Simulation summary

| crystal | case | theory | remark | result |
|---|---|---|---|---|
| α-cristobalite SiO2(101) with 4.9 single silanols per nm² | reaction O-SiH2I* + OH → O-SiH2(OH)* + I (ligand's substitution by a radical; following O-H* + SiH2I2 → O-SiH2I* + HI; the grafted Si is bonded to one O of the surface), 1.63 nm² cell | rev-vdW-DF2//r2SCAN+rVV10 | not checked against measurements; the products apart lie too high, without the free I atom's spin-orbit coupling | energy change on going from the separated reactants to the separated products -2.18 eV; desorption energy of the gaseous product 0.23 eV |
| H transfer from HCOOH* to hfac* to form Hhfac* and HCOO* on the Ir(100) surface | Hhfac: hexafluoroacetylacetone (enol), hfac: hexafluoroacetylacetonate | RPBE//rev-vdW-DF2 | not checked against measurements | ΔE of reaction with adsorbates at infinite separation -0.44 eV |
| chlorine loss from adsorbed SiH2Cl2 (SiH2Cl2* → SiH2Cl* + Cl*) on the Si-terminated C54-TiSi2(111) slab carrying 1.7 preadsorbed C6H6/nm² | 1.82 nm² cell | RPBE//rev-vdW-DF2 | not checked against measurements; it may split as it lands | ΔE of reaction with adsorbates at infinite separation -0.33 eV |
| reaction Rh(EtCp)(cod)* + O* → Rh(EtCp)* + cyclo[CH(O)CH2CH2CHCHCH2CH2CH]* on Rh(211) | cod: 1,5-cyclooctadiene | optB88-vdW//rev-vdW-DF2 | this method puts whole depositions too far uphill; an adsorbate's ring lies on the surface, and has nearly left its metal | ΔE of reaction with adsorbates at infinite separation -0.84 eV |
| (110)-oriented germanium in which every top surface atom carries one H atom | etch step (*Ge)(*GeH)2GeH → the surface without it + GeH2(g) (GeH2 leaving, with its neighbour's H), 1.36 nm² cell | r2SCAN+rVV10 | this method missed its lab check on desorption; for the first to leave a perfect terrace | reaction energy to separated products 4.84 eV |
| hydroxylated α-Al2O3(0001), with 5.1 terminal OH and 5.1 bridging OH per nm² | reaction O-H* + MgCp2 → O-Mg(C5H5)* + CpH (first ligand exchange), 1.37 nm² cell | rev-vdW-DF2//r2SCAN+rVV10 | not checked against measurements; other bonds change too | final-state energy with the by-product desorbed, referenced to the isolated reactants -0.98 eV; energy of reaction with all products still adsorbed, relative to the isolated reactants -1.68 eV; desorption energy of the gas-phase product 0.69 eV |
| Si(100)-(2×1), with one H on each dimer atom | etch step (*Si)2(*SiH)CH + F2(g) → (*Si)(*SiH)CHF + *SiF (F2 breaking the C-Si back bond; C in place of the reacting Si atom), 1.18 nm² cell | rev-vdW-DF2//r2SCAN+rVV10 | not checked against measurements | E(product) − E(separated reactants) -4.68 eV; reaction energy ΔE at the best site identified (product minus isolated reactants) -4.92 eV |
| CH2CCHCCH* → CH2CCHC* + CH* step on the ScSi(010) slab with Sc and Si in its terminating layer (bulk axis order c < a < b) | - | RPBE//rev-vdW-DF2 | not checked against measurements | ΔE of reaction with adsorbates at infinite separation 0.33 eV |
| uncovered Pt(111) surface | reaction SiHMe3 → SiMe3* + H* (dissociative adsorption), 1.07 nm² cell | r2SCAN+rVV10 | not checked against measurements; its electronic state is in doubt | energy of the product relative to the separated reactants -2.29 eV; ΔE_rxn from the separated reactants to the product, at the most favourable site found -2.39 eV |
| CH3OH* → CH3* + OH* on CO-precovered Ru(0001) (9.8 CO/nm²) | 1.02 nm² cell | rev-vdW-DF2 | not checked against measurements | ΔE of reaction with adsorbates at infinite separation -0.30 eV |
| reaction Al(iPr-amd)(CH3)2* → Al(CH3)2* + iPr-amd* on Al/Cu-terminated η2-CuAl(001) (axes b < c < a) | iPr-amd: N,N'-diisopropylacetamidinate | RPBE//rev-vdW-DF2 | this method puts whole depositions too far uphill | ΔE of reaction with adsorbates at infinite separation -0.99 eV |
| the reaction Al(CH3CH(CH2)CH3)2* + ZrCp2Cl2* → Al(CH3CH(CH2)CH3)2Cl* + ZrCp2Cl* on Al-terminated D023-ZrAl3(110) | - | r2SCAN+rVV10//rev-vdW-DF2 | this method puts whole depositions too far uphill | ΔE of reaction with adsorbates at infinite separation -0.39 eV |
| bare InP(110) | etch step (*Cl)(*PCl)InCl2 → the surface without it + InCl3(g) (InCl3 leaving; once the site has reacted with 3 Cl2), 1.47 nm² cell | RPBE//r2SCAN+rVV10 | not checked against measurements | reaction energy to the separated products 0.56 eV; product desorption energy 0.56 eV |
| reaction SiH2I2* → SiH2I* + I* on Si-terminated CoSi2(111) precovered with 0.7 iPr-dad per nm² | 1.49 nm² cell, iPr-dad: 1,4-diisopropyl-1,4-diazabutadiene | RPBE//rev-vdW-DF2 | not checked against measurements | ΔE of reaction with adsorbates at infinite separation -1.14 eV |
| the reaction Al(CH3)2ClF* → Al(CH3)2F* + Cl* on Al/Ru-terminated RuAl(110) | - | rev-vdW-DF2 | this method puts whole depositions too far uphill; an adsorbate has partly split | ΔE of reaction with adsorbates at infinite separation -0.43 eV |
| (000-1)-oriented 4H-SiC in which every outermost carbon atom carries one hydrogen atom | etch step (*Si)CH3 + H(g) → *Si• + CH4(g) (H• breaking the last C-Si back bond, from the C side; once the site has reacted with 2 H2), 0.98 nm² cell | RPBE//r2SCAN+rVV10 | not checked against measurements; may include the relief of strain in an etched pit; on the hexagonally stacked one of this polytype's two terraces | ΣE(isolated products) − ΣE(isolated reactants) -3.12 eV; reaction energy ΔEr (free reactants to adsorbed products, desorption excluded) -3.00 eV; desorption energy of the gas-phase product -0.12 eV |
| Hf(N(CH3)2)Cp* → Hf(N(CH3)2)* + Cp* on Hf/N-terminated HfN(100) (* = adsorbed) | - | RPBE//rev-vdW-DF2 | this method puts whole depositions too far uphill | ΔE of reaction with adsorbates at infinite separation 1.52 eV |
| HfF4(100) with one added HfF4 unit | ligand transfer F* + Hhfac → hfac* + HF, which hands hfac to the added Hf atom (originally bonded to 6 F), 1.52 nm² cell | HSE06-D3(BJ)//r2SCAN+rVV10 | not checked against measurements; the product has a lower form | reaction energy from the most strongly bound state found to the separated products 1.11 eV |
| Si2H6* → 2 SiH3* on Br-precovered Mo(110) (3.6 Br/nm²) | 1.12 nm² cell | optB88-vdW//rev-vdW-DF2 | not checked against measurements; an adsorbate has partly split; it may split as it lands; an adsorbed state may be short-lived | ΔE of reaction with adsorbates at infinite separation -0.32 eV |
| reaction Si3H8* → SiH3SiHSiH3* + H* on Si-terminated PtSi(011) (axes b < a < c) precovered with 3.8 CH2CHCH2 per nm² | 1.58 nm² cell | r2SCAN+rVV10//rev-vdW-DF2 | not checked against measurements | ΔE of reaction with adsorbates at infinite separation -0.57 eV |
| the reaction CH3CCHCCH2* → CH3CCHCCH* + H* on Al-terminated Ni2Al3(10-11) | - | RPBE//rev-vdW-DF2 | not checked against measurements | ΔE of reaction with adsorbates at infinite separation -0.01 eV |
| splitting of surface-bound CH3N into surface-bound CH3 and one nitrogen adatom on the molybdenum/silicon-terminated (110) face of tetragonal MoSi2 | - | rev-vdW-DF2 | not checked against measurements | ΔE of reaction with adsorbates at infinite separation 0.00 eV |
| the reaction cyclo[CH(SiCl3)CHCHCHCH]* → cyclo[CH(SiCl2)CHCHCHCH]* + Cl* on Si/Ti-terminated Ti5Si3(0001) | - | rev-vdW-DF2 | not checked against measurements; the program warned about an electronic state | ΔE of reaction with adsorbates at infinite separation -2.85 eV |
| the reaction SiH2CH2CHCH2* → CH2CHCH2* + SiH2* on Ni/Si-terminated NiSi(010) (axes b < a < c) | - | optB88-vdW//rev-vdW-DF2 | not checked against measurements | ΔE of reaction with adsorbates at infinite separation 0.01 eV |
| reaction Hacac* → acac* + H* on Al/Cu-terminated θ-CuAl2(101) | Hacac: acetylacetone (enol), acac: acetylacetonate | optB88-vdW//rev-vdW-DF2 | not checked against measurements | ΔE of reaction with adsorbates at infinite separation -0.96 eV |
| P-doped silica glass (PSG, atomic P/Si = 1/8, Si32P4O74 supercell) | reaction Si-O + CH3OH → Si-OCH3 + H-O of one molecule with one Si-O bond, mean over 3 typical bonds | rev-vdW-DF2 on r2SCAN+rVV10 geometries | the same calculation in r2SCAN+rVV10 missed its lab check on reaction energies; the glass is a bond-switching model | overall reaction energy from the free gas molecule and guest-free glass to the product (negative if downhill) 0.65 eV |
| fluorinated β-Ga2O3(010), with 2.9 terminal F and 8.7 bridging F per nm² | etch step *GaF2 + *O + HF(g) + H2O(g) → *GaF2-F + *O-H + H2O(g) (HF splitting its H-F bond over GaF2 and O, with H2O as the proton's relay), at a site with one Ga that starts bonded to F at 1.75, F at 1.99, O at 1.87, O at 1.87 and O at 2.05 Å, 1.37 nm² cell | rev-vdW-DF2//r2SCAN+rVV10 | not checked against measurements; the product is barely a minimum; the surface is metastable, as it has a lower form | reaction energy ΔEr (free reactants to adsorbed products, desorption excluded) -1.13 eV; desorption energy of the gas-phase product 0.75 eV |
| H-covered Si0.5Ge0.5(100) surface (2×1, 1 H on each dimer atom) | etch step (*Ge)(*Si)Si(OH)2 + H2O(g) + H2O(g) → (*Ge)Si(OH)3 + *SiH + H2O(g) (H2O breaking the Si-Si back bond, with a second H2O as the proton's relay; once the site has reacted with 1 H2O), at the Si that starts bonded to O at 1.64, O at 1.65, Si at 2.36 and Ge at 2.41 Å, whose 2.36 Å bond breaks, 1.22 nm² cell | HSE06-D3(BJ)//r2SCAN+rVV10 | not checked against measurements; one random arrangement of the alloy; other bonds change too | ΣE(isolated products) − ΣE(isolated reactants) -0.70 eV; reaction energy ΔEr (free reactants to adsorbed products, desorption excluded) -1.98 eV; desorption energy of the gas-phase product 1.28 eV |
| OCFO* → CFO* + O* on Cu(111) | - | RPBE//rev-vdW-DF2 | not checked against measurements | ΔE of reaction with adsorbates at infinite separation 1.50 eV |
| the reaction Co(tmeda)Cl2* + Si(CH3)3* → Co(tmeda)Cl* + SiCl(CH3)3* on Co(0001) | tmeda: tetramethylethylenediamine | RPBE//rev-vdW-DF2 | this method puts whole depositions too far uphill; a bond is so stretched that an adsorbate may be little more than its pieces; a pose with a barely broken bond is lower | ΔE of reaction with adsorbates at infinite separation 0.24 eV |
| the reaction Ta(CH3O)3(NH2)* → Ta(CH3O)2(NH2)* + CH3O* on N-terminated ε-TaN(10-11) | - | optB88-vdW//rev-vdW-DF2 | this method puts whole depositions too far uphill | ΔE of reaction with adsorbates at infinite separation -0.19 eV |
| H elimination from adsorbed cyclo[CH2CH2CH2CHCH] to adsorbed cyclo[CH2CH2CHCHCH] plus adsorbed H on the Al-terminated NiAl(100) surface | - | optB88-vdW//rev-vdW-DF2 | not checked against measurements | ΔE of reaction with adsorbates at infinite separation -0.38 eV |